Computed values

orthorhombic intermetallic CeMgSn in Pnma / r²SCAN / mass density: 5.66 g/cc